Calculations on K$_{2}$BaO$_{2}$ (#164) with DFT (r2SCAN) yield an incompressibility of 38 GPa.
With hybrid DFT (HSE06), we obtain for Ge$_{2}$SiO$_{6}$ (#136) a computed E$_{g}$^dir of 4.73 eV and a computed band-gap energy (incl. SOC) of 4.73 eV.